Q: What does rev-vdW-DF2 give for substrate-free 1L 2H-WSe2 with one H adatom (remark: the same atoms are lower as another defect; such values missed their lab check)?
A: The E(1+/0) - E_VBM is 0.67 eV, the E_CBM - E(1+/0) is 0.93 eV, the (+1/0) charge transition level relative to the vacuum level is -4.64 eV, the E(0/1−) - E_VBM is 1.29 eV, the E_CBM - E(0/1−) is 0.31 eV and the (0/-1) charge transition level relative to the vacuum level is -4.02 eV.

Task: estimate the r2SCAN with HSE06 band edges result for Bi_Ga in ZnInGaO4 (space group R3m) (remark: spin-orbit coupling matters here, and is left out; the host's gap may be too narrow).
Answer: E(2+/1+) - E_VBM 1.01 eV, E_CBM - E(2+/1+) 2.01 eV, E(1+/0) - E_VBM 1.52 eV and E_CBM - E(1+/0) 1.51 eV

Task: estimate the DD-RSH-CAM result for B_Hf in ferroelectric orthorhombic HfO2 (remark: this method missed its lab check).
Answer: E(1+/1−) - E_VBM 1.95 eV and E_CBM - E(1+/1−) 5.15 eV

Q: What does DD-RSH-CAM give for Ti on Si's site in alpha-Si3N4 (space group P31c) (on the 6c site with 4 N neighbours at a mean 1.74 Å) (remark: less sure for a partly filled d or f shell; this method missed its lab check)?
A: The E(0/1−) - E_VBM is 4.24 eV and the E_CBM - E(0/1−) is 3.01 eV.